{"compound": "TiCuSbS4", "space_group": "C2/m", "method": "r²SCAN+rVV10", "E_form [eV per atom]": -0.75}
{"compound": "SrCoMnN2", "space_group": "P-1", "method": "r²SCAN", "calculated E_gap [eV]": 0.00}